Simulation summary

crystal, system, method, remark, result
SiH2Cl2 adsorbed on TiN(111) terminated by a complete F layer on the sites of the next N layer, 1.08 intact molecules per nm², rev-vdW-DF2, not checked against measurements; an idealized termination, ΔE_ads (negative means binding) -0.27 eV
HF adsorbed on Al-terminated D023-ZrAl3(110), -, rev-vdW-DF2, "this method missed its lab check; some starts fell apart, so it may be short-lived", binding energy to the surface (negative if bound) -0.29 eV
SiH3CH3 on the Si-terminated (112) surface of tetragonal MoSi2 bearing 6.5 CH3 species per nm², slab area 1.24 × 10⁻¹⁴ cm² per cell, optB88-vdW//rev-vdW-DF2, the same calculation in rev-vdW-DF2 missed its lab check on clean surfaces; the surface itself rearranges; the layer rearranges into a lower form than its reference; may include a further rebuilding of the surface, binding energy to the surface (negative if bound) -0.33 eV; adsorption energy relative to that on the clean surface (positive = destabilized) 0.05 eV
Ru(hfac)2(CO)2 adsorbed on Ru(0001) precovered with 0.6 hfac per nm², "1.59 nm² cell, hfac: hexafluoroacetylacetonate", RPBE//rev-vdW-DF2, the same calculation in rev-vdW-DF2 missed its lab check on clean surfaces; an adsorbed state may be short-lived, binding energy to the surface (negative if bound) 1.64 eV; adsorption energy relative to that on the clean surface (positive = destabilized) 0.60 eV
"PH3 on OH/H-terminated AlN(10-10), one OH per top Al and one H per top N", 1.08 intact molecules per nm², RPBE-D3//r2SCAN+rVV10, "not checked against measurements; the surface is metastable, as it has a lower form", ΔE_ads (negative means binding) -0.27 eV
OH adsorbate on Cl-modified α-cristobalite SiO2(101) (Cl: 4.9 nm⁻²), 0.61 intact molecules per nm², HSE06-D3//r2SCAN+rVV10, "not checked against measurements; at best metastable, as a reacted form is lower in r2SCAN+rVV10", ΔE_ads (negative means binding) -0.21 eV
Rh(acac)3 adsorbed on Rh(211) precovered with 0.6 CH3 per nm², "1.78 nm² cell, acac: acetylacetonate", rev-vdW-DF2, this method missed its lab check on clean surfaces, binding energy to the surface (negative if bound) -2.82 eV; adsorption energy relative to that on the clean surface (positive = destabilized) 0.01 eV
"Zr(NEtMe)4 adsorbed on Ge(100)-(2×1), with one Cl on each dimer atom", "coverage 0.39 per nm², intact", RPBE-D3//r2SCAN+rVV10, "not checked against measurements; the gap nearly closes, so it's sensitive to the cell and method; at best metastable, as a reacted form is lower in r2SCAN+rVV10", ΔE_ads (negative means binding) -0.69 eV
chd adsorbed on Ir(111) precovered with 6.8 Cl per nm², "1.03 nm² cell, chd: 1,3-cyclohexadiene", optB88-vdW//rev-vdW-DF2, the same calculation in rev-vdW-DF2 missed its lab check on clean surfaces, binding energy to the surface (negative if bound) -1.27 eV; adsorption energy relative to that on the clean surface (positive = destabilized) 1.11 eV
Me3SiCl/Re(0001) (clean surface), 0.95 intact molecules per nm², vdW-DF2, "the same calculation in r2SCAN+rVV10 missed its lab check; at best metastable, as a reacted form is lower in r2SCAN+rVV10", ΔE_ads (negative means binding) -0.47 eV
HCl* on Si-terminated NiSi2(111) precovered with 10.4 Si*/nm², slab area 1.15 × 10⁻¹⁴ cm² per cell, optB88-vdW//rev-vdW-DF2, the same calculation in rev-vdW-DF2 missed its lab check on clean surfaces, binding energy to the surface (negative if bound) -0.45 eV; adsorption energy relative to that on the clean surface (positive = destabilized) -0.22 eV
"Ti(NMe2)4 adsorbed on fluorinated bixbyite In2O3(111), with 3.4 bridging F per nm²", 0.56 intact molecules per nm², HSE06-D3//r2SCAN+rVV10, not checked against measurements; a bond of the surface opens, ΔE_ads (negative means binding) -2.64 eV